Relaxed structures from a DFT study of these cases:
- an As vacancy with added Cl near the interface of Al2O3 on As-terminated In0.5Ga0.5As(001)
- an As vacancy near the interface of Al2O3 on As-terminated In0.5Ga0.5As(001)

They can include metastable forms and reference structures, such as a clean host or a free molecule. Learned potentials proposed many of the starting structures, and made any amorphous part.

A periodic cell (Al58As55ClGa24H4In24O81, charge +2), relaxed in HSE06:
247
Lattice="11.849 0 0 0 11.7451 0 -0.5169 -0.4714 31.2563" pbc="T T T"
As 0.902 0.725 0.234
As 4.161 4.731 0.234
As 7.964 2.072 0.262
As 8.116 7.757 0.276
As 10.665 4.866 0.417
H 5.267 5.759 0.413
As 0.677 6.527 0.518
As 3.451 9.343 0.656
As 9.597 9.703 0.652
In 5.793 8.745 1.546
In 11.812 2.772 1.551
Ga 2.651 11.483 1.597
In 5.725 2.95 1.691
Ga 8.529 0.015 1.754
Ga 2.633 5.746 1.91
Ga 9.008 5.957 1.868
In 11.695 8.638 1.886
As 4.108 1.323 3.009
As 10.095 1.41 3.102
As 7.39 4.43 3.108
As 4.199 7.221 3.18
As 7.248 10.191 3.204
As 1.415 4.138 3.286
As 1.398 10.156 3.303
As 10.145 7.311 3.513
In 5.659 -0.057 4.626
Ga 8.7 2.853 4.563
Ga 2.851 2.753 4.659
In 5.725 5.744 4.674
Ga 2.816 8.666 4.664
In 11.594 11.649 4.652
In 11.726 5.668 4.758
Ga 8.654 8.781 4.753
As 1.417 1.332 6.113
As 7.322 1.389 6.065
As 4.175 4.24 6.148
As 10.031 4.261 6.148
As 7.286 7.258 6.148
As 4.135 10.184 6.136
As 1.454 7.213 6.152
As 10.044 10.217 6.188
Ga 2.763 -0.114 7.588
Ga 8.67 -0.052 7.577
In 5.773 2.812 7.61
In 11.68 2.814 7.574
Ga 2.803 5.74 7.575
Ga 8.68 5.79 7.571
In 5.727 8.735 7.621
In 11.669 8.692 7.575
As 1.409 4.312 9.05
As 4.149 1.351 9.068
As 10.059 1.374 9.05
As 7.326 4.333 9.07
As 4.14 7.217 9.055
As 10.046 7.251 9.058
As 1.401 10.175 9.06
As 7.335 10.217 9.075
In 11.642 -0.106 10.5
Ga 2.794 2.858 10.482
Ga 8.717 2.868 10.478
In 5.715 5.778 10.543
In 11.623 5.754 10.493
Ga 2.772 8.689 10.478
Ga 8.699 8.744 10.527
In 5.746 -0.088 10.551
As 1.378 1.427 11.932
As 1.346 7.262 11.939
As 7.351 1.448 11.984
As 4.139 4.282 12.037
As 10.071 4.265 12.005
As 7.307 7.269 11.99
As 4.178 10.107 11.96
As 10.085 10.207 12.034
Ga 2.777 -0.091 13.225
Ga 8.736 0.018 13.423
Ga 2.696 5.799 13.354
Ga 8.661 5.751 13.37
In -0.172 2.829 13.498
In 5.813 2.88 13.53
In -0.184 8.698 13.49
In 5.763 8.713 13.54
As 4.148 1.228 14.786
As 1.495 10.288 14.812
As 4.021 7.192 14.866
As 9.975 7.176 14.858
As 7.406 10.326 14.875
As 1.31 4.425 14.98
As 7.338 4.452 15.037
As 10.085 1.453 15.083
Ga 3.071 3.049 15.921
Ga 8.748 8.79 16.275
Ga 2.894 8.869 16.279
In 11.469 11.327 16.286
In 5.683 -0.161 16.42
Ga 8.683 2.994 16.522
In 5.552 5.819 16.471
In 11.491 5.853 16.522
As 0.765 8.022 17.494
As 6.593 8.01 17.518
As 4.606 3.618 17.644
H 8.454 0.38 17.778
As 7.335 1.406 17.822
As 10.638 9.479 17.909
As 4.71 9.602 17.867
Cl 1.927 0.35 18.023
As 10.022 4.503 18.265
H 1.069 7.764 18.954
Al 3.045 3.946 19.38
O 1.439 4.627 19.742
O 9.629 -0.254 19.757
O 6.899 5.896 19.816
O 0.038 1.914 19.885
Al -0.127 3.713 19.882
Al 6.935 7.834 19.925
Al 8.651 5.702 19.996
Al 1.583 0.993 20.073
O 6.967 9.604 20.205
O 4.53 0.275 20.333
Al 7.464 1.745 20.284
O 2.804 2.361 20.291
O 8.8 7.476 20.392
Al 10.425 1.046 20.509
O 9.155 2.332 20.522
O 3.845 5.124 20.523
Al 8.359 10.663 20.538
O 6.026 2.742 20.715
Al 5.665 10.791 20.691
Al 4.451 1.877 20.808
Al 5.488 5.735 20.863
O 7.149 0.146 20.986
Al 2.157 5.804 21.036
O 5.462 7.499 21.08
O 1.168 -0.169 21.262
O 2.659 7.48 21.405
O 11.19 3.81 21.605
O 8.762 4.944 21.616
O 0.41 6.351 21.586
Al 9.855 8.218 21.676
O -0.292 8.853 21.837
O 9.158 9.85 21.885
Al 9.344 3.303 22.032
Al 4.154 8.29 22.033
O 4.76 10.001 22.055
O 10.557 0.771 22.274
O 6.238 5.1 22.382
Al 1.103 7.82 22.381
Al 0.653 10.37 22.37
O 4.305 2.661 22.47
Al 6.126 3.305 22.462
O 2.012 4.761 22.512
O 7.765 2.527 22.602
Al 0.201 4.972 22.644
Al 7.915 5.87 22.938
Al 2.74 3.29 23.011
O 9.273 7.144 22.991
O 1.944 9.368 23.021
Al 9.723 10.777 23.271
Al 11.422 1.863 23.363
O 1.259 2.452 23.393
Al 4.789 10.952 23.616
O 5.881 0.747 23.719
O 10.088 3 23.688
O 4.111 7.691 23.731
O 11.41 10.699 23.816
O 8.47 0.004 24.008
Al 7.471 1.463 24.002
O 1.244 7.27 24.078
O 3.547 0.492 24.166
O 7.085 7.042 24.222
O 6.086 3.134 24.295
O -0.393 5.148 24.328
O 8.296 4.827 24.395
O 6.135 10.021 24.41
Al 4.653 1.892 24.515
O 9.041 9.424 24.527
Al 8.799 7.696 24.629
Al 2.582 8.543 24.571
O 3.274 3.293 24.723
Al 5.399 7.163 24.806
Al 9.953 4.292 24.924
O 3.766 9.937 24.868
O -0.043 1.356 25.025
Al 7.716 10.447 24.996
Al 6.67 4.586 25.13
Al 1.487 2.329 25.307
O 5.124 5.462 25.298
Al 0.81 6.094 25.335
Al -0.141 -0.333 25.411
Al 3.024 -0.338 25.712
O 7.892 1.645 25.798
Al 3.623 4.619 25.903
O 9.582 6.945 25.947
O 1.353 10.707 25.939
O 2.457 5.864 25.96
Al 5.329 9.82 26.027
O 2.471 1.261 26.327
O 4.961 1.93 26.304
O 0.968 3.631 26.302
O 5.339 8.064 26.334
O 2.219 8.398 26.32
O 10.307 0.005 26.486
O 9.854 3.431 26.457
Al 9.523 1.641 26.611
O 7.121 10.227 26.623
Al 6.573 2.289 26.803
O 6.813 4.053 26.772
O 0.287 6.693 26.914
O 4.421 11.076 26.903
Al 10.57 7.525 27.261
O 11.141 9.224 27.267
Al 1.131 9.517 27.351
O 3.521 3.823 27.506
Al 2.131 6.95 27.5
Al 3.5 2.004 27.593
Al 1.104 3.628 28.034
Al 10.629 10.795 28.003
Al 5.205 7.583 28.07
O 3.833 6.486 28.25
Al 9.693 3.676 28.32
Al 7.703 9.978 28.286
O 9.383 1.9 28.375
Al 6.759 4.815 28.372
O 6.588 6.55 28.448
O 8.425 8.424 28.365
O 0.47 11.095 28.378
O 6.915 1.977 28.456
O 1.864 2.099 28.654
O 11.348 4.069 28.717
O 1.675 5.269 28.73
O 1.779 8.418 28.664
O 9.057 11.081 28.738
Al 4.759 11.182 28.673
O 8.465 4.88 28.772
O 10.338 6.723 28.845
O 4.702 9.122 28.798
O 4.47 1.301 28.934
Al 3.619 4.868 29.021
O 6.555 11.127 29.04
Al 8.443 6.831 29.119
Al 8.009 0.764 29.237
O 5.439 4.059 29.244
O 2.98 11.01 29.198
Al 1.55 0.421 29.371
Al -0.104 5.699 29.386
Al 3.056 9.249 29.598
Al 5.687 2.321 29.727
H 9.498 9.44 30.48

A periodic cell (Al58As55ClGa24H4In24O81, charge +1, net moment 1 μB), relaxed in HSE06:
247
Lattice="11.849 0 0 0 11.7451 0 -0.5169 -0.4714 31.2563" pbc="T T T"
As 0.909 0.741 0.231
As 4.163 4.739 0.227
As 7.957 2.078 0.251
As 8.116 7.765 0.271
As 10.67 4.879 0.411
H 5.27 5.768 0.4
As 0.681 6.541 0.512
As 9.597 9.712 0.649
As 3.452 9.356 0.652
In 11.814 2.786 1.553
In 5.791 8.755 1.55
Ga 2.653 11.496 1.599
In 5.726 2.962 1.694
Ga 8.531 0.026 1.754
Ga 2.636 5.759 1.907
Ga 9.01 5.97 1.865
In 11.696 8.65 1.888
As 4.109 1.336 3.013
As 10.096 1.423 3.101
As 7.392 4.443 3.108
As 4.2 7.232 3.182
As 7.248 10.205 3.203
As 1.417 4.155 3.285
As 1.398 10.171 3.304
As 10.145 7.322 3.513
In 5.661 -0.044 4.635
Ga 8.701 2.866 4.571
Ga 2.85 2.77 4.666
In 5.726 5.757 4.682
Ga 2.816 8.68 4.672
In 11.596 11.665 4.66
In 11.727 5.681 4.767
Ga 8.655 8.794 4.758
As 1.414 1.353 6.117
As 7.321 1.405 6.071
As 4.134 10.198 6.141
As 4.173 4.254 6.154
As 10.03 4.275 6.153
As 1.452 7.229 6.159
As 7.284 7.274 6.152
As 10.042 10.232 6.19
Ga 2.763 -0.092 7.598
Ga 8.67 -0.039 7.591
In 5.769 2.825 7.625
In 11.674 2.83 7.595
Ga 2.799 5.756 7.591
Ga 8.676 5.803 7.583
In 5.723 8.748 7.636
In 11.667 8.711 7.59
As 4.147 1.365 9.081
As 10.054 1.387 9.065
As 1.407 4.327 9.062
As 7.321 4.348 9.078
As 4.133 7.234 9.066
As 10.043 7.265 9.063
As 1.395 10.205 9.062
As 7.331 10.235 9.082
In 11.648 -0.078 10.529
Ga 2.788 2.87 10.51
Ga 8.703 2.878 10.502
In 11.622 5.776 10.513
Ga 2.766 8.723 10.487
Ga 8.693 8.759 10.539
In 5.75 -0.068 10.577
In 5.699 5.781 10.561
As 1.343 7.301 11.939
As 1.382 1.441 11.966
As 7.324 1.482 12.016
As 10.072 4.274 12.009
As 7.296 7.28 11.989
As 4.175 10.128 11.973
As 10.078 10.226 12.039
As 4.127 4.296 12.056
Ga 2.814 -0.055 13.278
Ga 8.725 0.041 13.43
Ga 2.667 5.816 13.369
Ga 8.65 5.757 13.369
In -0.144 2.889 13.537
In -0.195 8.716 13.506
In 5.742 2.873 13.604
In 5.754 8.718 13.552
As 1.502 10.294 14.822
As 4.063 1.299 14.883
As 4.022 7.194 14.878
As 9.949 7.193 14.853
As 7.392 10.341 14.873
As 1.356 4.457 14.998
As 7.328 4.46 15.033
As 10.095 1.468 15.073
Ga 2.707 2.829 16.312
Ga 8.726 8.8 16.276
Ga 2.884 8.858 16.299
In 11.481 11.345 16.289
In 5.63 -0.159 16.386
Ga 8.681 3 16.51
In 5.524 5.786 16.495
In 11.489 5.838 16.463
As 0.737 8.011 17.477
As 6.591 7.998 17.51
As 4.624 3.594 17.648
H 8.448 0.36 17.732
As 7.329 1.388 17.78
As 10.621 9.481 17.889
As 4.721 9.599 17.878
Cl 1.931 -0.006 18.227
As 10.035 4.5 18.248
H 1.034 7.746 18.937
Al 3.048 3.929 19.348
O 9.626 -0.266 19.745
O 1.446 4.621 19.741
Al -0.109 3.686 19.85
O 6.915 5.885 19.817
O 0.045 1.881 19.878
Al 6.942 7.817 19.911
Al 8.669 5.692 19.982
Al 1.593 0.963 20.118
Al 7.468 1.72 20.222
O 6.971 9.583 20.21
O 4.538 0.282 20.342
O 2.793 2.351 20.302
O 8.814 7.466 20.388
Al 10.421 1.03 20.496
O 9.15 2.312 20.515
O 3.845 5.111 20.53
Al 8.358 10.647 20.524
O 6.061 2.732 20.712
Al 5.659 10.777 20.659
Al 4.467 1.897 20.769
Al 5.492 5.714 20.847
O 7.151 0.134 20.959
Al 2.164 5.79 21.026
O 5.466 7.479 21.073
O 1.167 -0.121 21.379
O 2.659 7.471 21.402
O 11.203 3.781 21.583
O 8.782 4.933 21.607
O 0.409 6.34 21.584
Al 9.86 8.214 21.672
O -0.286 8.847 21.845
O 9.163 9.846 21.878
Al 9.35 3.287 22.017
Al 4.161 8.275 22.018
O 4.759 9.99 22.04
O 10.53 0.743 22.274
O 6.253 5.089 22.376
Al 1.107 7.804 22.377
Al 0.656 10.356 22.403
O 4.325 2.658 22.455
Al 6.148 3.292 22.452
O 2.015 4.757 22.511
O 7.786 2.53 22.627
Al 0.204 4.949 22.624
Al 7.928 5.856 22.921
Al 2.751 3.279 22.977
O 9.275 7.137 22.986
O 1.949 9.351 23.03
Al 9.73 10.803 23.243
Al 11.439 1.841 23.334
O 1.268 2.449 23.375
Al 4.792 10.946 23.596
O 5.888 0.739 23.723
O 10.11 2.984 23.672
O 4.117 7.685 23.725
O 11.402 10.684 23.83
O 8.473 -0.002 24.012
Al 7.478 1.456 24.002
O 1.252 7.257 24.077
O 3.553 0.488 24.155
O 7.09 7.021 24.225
O 6.087 3.132 24.293
O -0.389 5.136 24.314
O 8.31 4.817 24.386
O 6.134 10.007 24.394
Al 4.658 1.891 24.497
O 9.04 9.412 24.519
Al 8.802 7.687 24.621
Al 2.59 8.53 24.565
O 3.275 3.288 24.704
Al 5.404 7.159 24.798
Al 9.964 4.271 24.903
O 3.768 9.934 24.861
O -0.028 1.347 25.003
Al 7.716 10.432 24.979
Al 6.678 4.591 25.111
Al 1.496 2.33 25.281
O 5.125 5.459 25.29
Al 0.816 6.074 25.323
Al -0.138 -0.333 25.41
Al 3.027 -0.338 25.698
O 7.896 1.645 25.797
Al 3.627 4.611 25.884
O 9.581 6.947 25.948
O 1.357 10.709 25.942
O 2.464 5.859 25.956
Al 5.326 9.819 26.011
O 2.473 1.262 26.314
O 4.96 1.932 26.294
O 0.972 3.631 26.284
O 5.339 8.062 26.327
O 2.225 8.397 26.316
O 9.862 3.425 26.447
O 10.319 0.013 26.49
Al 9.522 1.639 26.608
O 7.118 10.227 26.61
Al 6.572 2.297 26.787
O 6.818 4.059 26.759
O 0.293 6.686 26.903
O 4.422 11.075 26.893
Al 10.582 7.521 27.248
O 11.145 9.222 27.264
Al 1.136 9.517 27.345
O 3.521 3.823 27.494
Al 2.135 6.948 27.488
Al 3.501 2.003 27.576
Al 1.106 3.628 28.017
Al 10.631 10.793 27.999
Al 5.206 7.585 28.062
O 3.835 6.488 28.246
Al 9.694 3.68 28.306
Al 7.699 9.985 28.274
O 9.381 1.905 28.371
O 6.911 1.983 28.442
Al 6.76 4.817 28.359
O 6.59 6.551 28.441
O 8.416 8.432 28.369
O 0.469 11.091 28.381
O 1.862 2.099 28.641
O 11.35 4.07 28.704
O 1.677 5.266 28.723
O 1.781 8.416 28.659
O 9.055 11.086 28.727
Al 4.758 11.184 28.661
O 8.467 4.883 28.762
O 10.34 6.726 28.836
O 4.703 9.122 28.793
O 4.467 1.303 28.924
Al 3.619 4.868 29.009
O 6.553 11.133 29.029
Al 8.443 6.835 29.11
Al 8.007 0.771 29.226
O 5.439 4.063 29.232
O 2.98 11.011 29.189
Al 1.551 0.423 29.364
Al -0.104 5.698 29.381
Al 3.058 9.25 29.592
Al 5.685 2.324 29.715
H 9.497 9.45 30.477

A periodic cell (Al58As55ClGa24H4In24O81), relaxed in HSE06:
247
Lattice="11.849 0 0 0 11.7451 0 -0.5169 -0.4714 31.2563" pbc="T T T"
As 0.907 0.743 0.231
As 7.951 2.109 0.222
As 4.162 4.743 0.208
As 8.116 7.775 0.267
As 10.656 4.872 0.403
H 5.265 5.772 0.396
As 0.668 6.531 0.506
As 3.448 9.352 0.644
As 9.595 9.724 0.643
In 11.804 2.784 1.553
In 5.785 8.754 1.551
Ga 2.646 11.488 1.601
Ga 8.521 0.037 1.739
In 5.722 2.956 1.675
Ga 2.628 5.75 1.897
Ga 9.003 5.965 1.861
In 11.689 8.642 1.884
As 4.104 1.33 3.006
As 10.084 1.422 3.098
As 7.379 4.439 3.103
As 4.191 7.221 3.177
As 7.244 10.208 3.197
As 1.411 4.147 3.284
As 1.39 10.161 3.304
As 10.135 7.318 3.51
In 5.65 -0.053 4.636
Ga 8.686 2.861 4.572
Ga 2.837 2.753 4.668
In 5.713 5.744 4.685
Ga 2.806 8.665 4.673
In 11.585 11.658 4.657
In 11.716 5.673 4.766
Ga 8.644 8.787 4.759
As 1.402 1.336 6.127
As 7.312 1.393 6.07
As 4.126 10.181 6.14
As 4.16 4.234 6.151
As 10.021 4.263 6.152
As 1.443 7.214 6.16
As 7.273 7.262 6.153
As 10.037 10.222 6.187
Ga 8.666 -0.05 7.593
In 5.75 2.802 7.63
In 11.658 2.817 7.609
Ga 2.783 5.728 7.595
Ga 8.665 5.788 7.591
In 5.711 8.73 7.647
In 11.659 8.698 7.596
Ga 2.751 11.622 7.612
As 4.135 1.337 9.086
As 10.041 1.371 9.078
As 1.389 4.312 9.076
As 7.3 4.329 9.074
As 4.122 7.199 9.062
As 10.038 7.251 9.063
As 1.39 10.167 9.084
As 7.334 10.216 9.074
In 11.648 -0.092 10.544
Ga 2.76 2.828 10.522
Ga 8.674 2.863 10.514
In 11.616 5.778 10.539
Ga 2.753 8.656 10.514
Ga 8.695 8.746 10.548
In 5.755 -0.095 10.576
In 5.681 5.751 10.575
As 4.204 10.059 11.943
As 1.375 1.411 11.991
As 7.307 1.457 12.029
As 10.031 4.285 11.998
As 1.335 7.259 12.01
As 7.287 7.26 11.979
As 10.075 10.209 12.044
As 4.103 4.258 12.056
Ga 2.839 -0.145 13.243
Ga 2.64 5.717 13.441
Ga 8.623 5.762 13.398
Ga 8.736 0.03 13.452
In -0.22 2.88 13.525
In 5.712 2.843 13.615
In -0.196 8.744 13.562
In 5.751 8.658 13.577
As 1.544 10.287 14.823
As 4.043 1.228 14.855
As 4.027 7.111 14.9
As 9.951 7.193 14.866
As 7.39 10.305 14.858
As 7.29 4.432 15.047
As 10.118 1.401 15.065
As 1.334 4.32 15.059
Ga 2.331 2.33 16.345
Ga 2.904 8.818 16.277
Ga 8.866 8.915 16.275
In 5.619 -0.214 16.369
Ga 8.707 2.95 16.425
In 11.518 5.839 16.449
In 0.254 0.177 16.458
In 5.438 5.637 16.563
As 0.757 8.053 17.42
As 6.604 7.935 17.467
As 4.352 3.321 17.623
H 8.432 0.355 17.685
As 7.315 1.38 17.722
As 10.803 9.726 17.765
As 4.738 9.539 17.87
As 10.039 4.475 18.2
H 1.064 7.788 18.88
Al 3.01 3.927 19.404
Cl 1.829 10.986 19.364
O 9.567 11.441 19.637
Al -0.129 3.674 19.821
O 1.424 4.626 19.765
O 6.926 5.867 19.804
O 0.031 1.823 19.926
Al 8.687 5.672 19.949
Al 6.94 7.805 19.873
Al 7.458 1.715 20.158
O 6.938 9.573 20.174
O 4.571 0.353 20.335
Al 10.334 0.987 20.41
O 8.821 7.451 20.368
Al 1.542 1.015 20.493
O 9.137 2.302 20.469
O 2.738 2.392 20.519
O 3.862 5.157 20.465
Al 8.327 10.622 20.47
Al 5.642 10.795 20.614
Al 4.506 1.974 20.722
O 6.116 2.777 20.699
Al 5.515 5.713 20.845
O 7.15 0.133 20.917
Al 2.172 5.853 21.015
O 5.478 7.476 21.081
O 2.644 7.541 21.379
O 11.219 3.775 21.528
O 8.827 4.877 21.551
O 0.444 6.289 21.669
Al 9.822 8.216 21.675
O 9.104 9.835 21.848
O -0.313 8.881 21.852
Al 9.416 3.23 22.007
Al 4.167 8.3 21.994
O 4.744 10.025 22.012
O 1.008 0.356 22.065
O 10.378 0.616 22.185
O 6.305 5.09 22.364
Al 1.08 7.823 22.373
O 4.409 2.691 22.461
Al 6.215 3.291 22.459
O 2.21 4.881 22.513
Al 0.587 10.409 22.523
O 7.836 2.513 22.639
Al 0.364 4.767 22.656
Al 2.821 3.334 22.91
Al 8.009 5.757 22.874
O 9.181 7.139 22.978
O 1.922 9.417 23.013
Al -0.195 1.619 23.092
Al 9.669 10.86 23.166
O 1.179 2.811 23.295
O 10.258 2.823 23.603
Al 4.788 10.987 23.575
O 5.906 0.767 23.745
O 4.103 7.725 23.711
O 11.274 10.615 23.885
Al 7.505 1.468 24.024
O 8.447 -0.023 24.056
O 3.559 0.544 24.136
O 1.222 7.357 24.099
O 6.14 3.195 24.31
O 8.437 4.733 24.314
O -0.341 5.118 24.299
O 7.054 6.769 24.4
O 6.098 10.001 24.37
Al 4.686 1.943 24.481
O 8.937 9.333 24.505
Al 2.57 8.589 24.559
O 3.254 3.276 24.679
Al 8.755 7.619 24.655
O 0.245 1.21 24.767
Al 10.073 4.124 24.811
Al 5.327 7.131 24.82
O 3.747 9.984 24.839
Al 6.728 4.76 25.047
Al 7.68 10.395 24.963
Al 1.534 2.369 25.224
O 5.045 5.443 25.284
Al 0.773 6.146 25.302
Al -0.116 -0.341 25.389
Al 3.02 -0.289 25.68
O 7.902 1.676 25.808
Al 3.578 4.609 25.865
O 2.405 5.851 25.946
O 1.372 10.698 25.935
O 9.568 6.972 25.995
Al 5.292 9.836 25.992
O 2.478 1.291 26.317
O 4.96 2 26.284
O 0.937 3.574 26.292
O 5.299 8.08 26.316
O 2.261 8.411 26.322
O 9.903 3.413 26.421
O 10.416 0.14 26.488
Al 9.5 1.672 26.632
O 7.079 10.224 26.598
Al 6.575 2.416 26.726
O 6.857 4.173 26.703
O 0.282 6.747 26.903
O 4.41 11.104 26.882
O 11.145 9.284 27.247
Al 10.57 7.581 27.263
Al 1.15 9.533 27.341
O 3.481 3.844 27.489
Al 2.129 6.962 27.475
Al 3.503 2.027 27.566
Al 1.108 3.635 28.011
Al 10.659 10.862 27.984
Al 5.196 7.618 28.054
O 3.832 6.513 28.233
Al 7.703 10.023 28.247
Al 9.701 3.729 28.276
Al 6.771 4.88 28.319
O 9.367 1.961 28.388
O 6.905 2.057 28.389
O 6.596 6.612 28.434
O 8.444 8.482 28.378
O 0.497 11.115 28.388
Al 4.765 11.223 28.645
O 1.869 2.119 28.662
O 11.352 4.108 28.696
O 8.477 4.936 28.74
O 1.672 5.297 28.709
O 1.785 8.442 28.66
O 9.055 11.149 28.656
O 4.71 9.156 28.79
O 4.475 1.338 28.912
O 10.354 6.777 28.853
Al 3.619 4.894 28.99
O 6.563 11.182 29.004
Al 8.455 6.877 29.105
Al 7.987 0.827 29.182
O 5.441 4.119 29.187
O 3.001 11.042 29.208
Al 1.569 0.449 29.373
Al -0.091 5.735 29.361
Al 3.065 9.278 29.589
Al 5.692 2.379 29.673
H 9.492 9.465 30.469

A periodic cell (Al58As55ClGa24H4In24O81), relaxed in HSE06:
247
Lattice="11.849 0 0 0 11.7451 0 -0.5169 -0.4714 31.2563" pbc="T T T"
As 0.909 0.75 0.226
As 7.944 2.089 0.242
As 4.154 4.737 0.215
As 8.11 7.767 0.266
As 10.659 4.876 0.402
H 5.261 5.765 0.396
As 0.67 6.538 0.502
As 3.447 9.358 0.647
As 9.589 9.715 0.647
In 11.802 2.788 1.554
In 5.782 8.751 1.554
Ga 2.645 11.495 1.6
In 5.715 2.961 1.692
Ga 8.518 0.029 1.751
Ga 2.625 5.753 1.9
Ga 9.001 5.967 1.86
In 11.686 8.645 1.888
As 4.098 1.333 3.012
As 10.083 1.424 3.099
As 7.379 4.444 3.105
As 4.187 7.226 3.179
As 7.237 10.207 3.201
As 1.405 4.154 3.285
As 1.388 10.169 3.302
As 10.133 7.319 3.51
In 5.649 -0.047 4.641
Ga 8.687 2.867 4.574
Ga 2.833 2.763 4.67
In 5.713 5.754 4.687
Ga 2.804 8.676 4.674
In 11.587 11.668 4.66
In 11.715 5.68 4.773
Ga 8.644 8.793 4.76
As 1.397 1.351 6.128
As 7.309 1.405 6.071
As 4.156 4.247 6.148
As 4.121 10.194 6.143
As 10.016 4.273 6.155
As 1.44 7.228 6.16
As 7.27 7.275 6.153
As 10.034 10.234 6.184
Ga 2.747 -0.104 7.612
Ga 8.666 -0.036 7.593
In 5.747 2.818 7.63
In 11.657 2.832 7.614
Ga 2.783 5.744 7.596
Ga 8.662 5.804 7.592
In 5.71 8.745 7.65
In 11.657 8.715 7.597
As 4.128 1.359 9.084
As 10.038 1.387 9.078
As 1.387 4.332 9.076
As 7.294 4.349 9.072
As 4.119 7.217 9.062
As 10.032 7.271 9.059
As 1.383 10.193 9.08
As 7.332 10.234 9.073
Ga 2.758 2.853 10.528
Ga 8.671 2.884 10.509
In 11.615 5.804 10.536
Ga 2.751 8.685 10.505
In 5.753 -0.07 10.57
In 11.646 -0.069 10.552
In 5.679 5.773 10.579
Ga 8.694 8.767 10.551
As 4.204 10.085 11.933
As 1.373 1.438 11.997
As 7.299 1.484 12.021
As 10.025 4.312 11.987
As 1.328 7.299 11.996
As 7.286 7.283 11.982
As 10.07 10.233 12.047
As 4.099 4.287 12.061
Ga 2.849 -0.117 13.241
Ga 8.723 0.059 13.447
Ga 2.633 5.768 13.427
Ga 8.624 5.785 13.401
In 11.624 2.922 13.521
In 5.711 2.867 13.618
In 5.751 8.692 13.573
In -0.197 8.772 13.568
As 1.554 10.313 14.819
As 4.044 1.257 14.857
As 4.026 7.152 14.893
As 9.949 7.219 14.87
As 7.385 10.334 14.862
As 10.098 1.445 15.049
As 1.322 4.388 15.035
As 7.288 4.46 15.048
Ga 2.296 2.388 16.302
Ga 2.908 8.847 16.287
Ga 8.862 8.94 16.277
In 5.614 -0.186 16.378
In 0.252 0.23 16.41
Ga 8.7 2.98 16.434
In 11.514 5.878 16.468
In 5.429 5.671 16.552
As 0.75 8.101 17.43
As 6.62 7.949 17.47
As 4.346 3.371 17.577
H 8.45 0.367 17.695
As 7.331 1.391 17.735
As 10.795 9.777 17.742
As 4.759 9.554 17.881
As 10.046 4.495 18.227
Cl 2.066 11.337 18.747
H 1.057 7.85 18.893
Al 3.019 3.91 19.39
O 9.611 -0.271 19.717
Al -0.12 3.668 19.839
O 1.428 4.618 19.761
O 6.928 5.863 19.815
O 0.055 1.846 19.904
Al 6.947 7.805 19.876
Al 8.687 5.68 19.97
Al 7.474 1.711 20.169
O 6.972 9.567 20.201
Al 1.594 0.964 20.309
O 4.566 0.317 20.38
O 8.825 7.456 20.382
Al 10.397 1.017 20.477
O 9.151 2.311 20.501
O 2.761 2.378 20.462
O 3.854 5.118 20.509
Al 8.355 10.632 20.497
Al 5.658 10.773 20.625
Al 4.5 1.942 20.74
O 6.104 2.759 20.699
Al 5.509 5.705 20.846
O 7.158 0.131 20.925
Al 2.166 5.807 21.016
O 5.476 7.467 21.069
O 2.659 7.484 21.398
O 11.213 3.764 21.574
O 8.804 4.919 21.599
O 0.413 6.334 21.599
O 1.13 0.041 21.689
Al 9.857 8.216 21.667
O -0.285 8.856 21.859
O 9.155 9.846 21.867
Al 9.366 3.269 22.014
Al 4.175 8.272 22.003
O 4.758 9.989 22.022
O 10.466 0.706 22.264
Al 6.186 3.291 22.449
O 6.276 5.089 22.38
Al 1.106 7.803 22.38
O 4.385 2.672 22.462
O 2.059 4.783 22.503
Al 0.635 10.355 22.484
O 7.81 2.524 22.641
Al 0.24 4.914 22.619
Al 2.777 3.276 22.912
Al 7.957 5.838 22.909
O 9.265 7.14 22.983
O 1.944 9.348 23.044
Al 9.711 10.834 23.215
Al -0.365 1.786 23.27
O 1.259 2.527 23.347
Al 4.792 10.954 23.576
O 5.898 0.737 23.737
O 10.152 2.939 23.657
O 4.123 7.689 23.718
O 11.35 10.649 23.871
O 8.462 -0.005 24.031
Al 7.483 1.463 24.016
O 3.557 0.5 24.14
O 1.257 7.258 24.084
O 6.12 3.138 24.303
O -0.375 5.125 24.304
O 7.092 6.964 24.262
O 8.351 4.798 24.371
O 6.121 9.994 24.381
Al 4.667 1.906 24.474
O 9.008 9.396 24.515
Al 8.796 7.676 24.625
Al 2.597 8.527 24.563
O 3.275 3.287 24.673
Al 5.398 7.152 24.797
O 0.04 1.309 24.937
Al 9.996 4.225 24.877
O 3.762 9.944 24.852
Al 7.7 10.42 24.968
Al 6.7 4.627 25.09
Al 1.514 2.346 25.239
O 5.117 5.453 25.281
Al 0.819 6.067 25.317
Al -0.136 -0.335 25.415
Al 3.025 -0.324 25.681
O 7.898 1.651 25.81
Al 3.625 4.604 25.86
O 1.362 10.71 25.946
O 2.467 5.858 25.954
O 9.578 6.961 25.96
Al 5.312 9.824 25.997
O 2.473 1.275 26.298
O 4.956 1.952 26.282
O 0.972 3.628 26.265
O 5.329 8.066 26.32
O 2.237 8.4 26.317
O 9.878 3.418 26.443
O 10.346 0.052 26.505
Al 9.511 1.647 26.625
O 7.1 10.232 26.603
O 6.831 4.088 26.744
Al 6.568 2.328 26.768
O 0.299 6.691 26.898
O 4.415 11.085 26.885
Al 10.592 7.532 27.241
O 11.148 9.237 27.261
Al 1.144 9.522 27.343
O 3.513 3.829 27.481
Al 2.142 6.951 27.48
Al 3.502 2.01 27.558
Al 1.111 3.633 27.998
Al 10.636 10.807 28.003
Al 5.207 7.596 28.056
O 3.838 6.498 28.245
Al 9.698 3.696 28.301
Al 6.765 4.834 28.346
Al 7.692 10.002 28.263
O 9.373 1.926 28.385
O 6.904 2.004 28.427
O 6.593 6.567 28.434
O 8.41 8.453 28.38
O 0.476 11.094 28.388
O 1.861 2.105 28.631
O 11.356 4.084 28.691
O 1.681 5.273 28.711
O 1.785 8.421 28.657
O 9.05 11.105 28.711
Al 4.756 11.198 28.65
O 8.471 4.9 28.754
O 10.346 6.743 28.832
O 4.706 9.133 28.788
O 4.463 1.316 28.913
Al 3.622 4.873 28.995
O 6.55 11.152 29.021
Al 8.446 6.851 29.103
Al 7.997 0.79 29.217
O 5.438 4.08 29.217
O 2.985 11.02 29.191
Al 1.556 0.434 29.361
Al -0.094 5.712 29.364
Al 3.062 9.258 29.589
Al 5.68 2.34 29.701
H 9.49 9.453 30.474
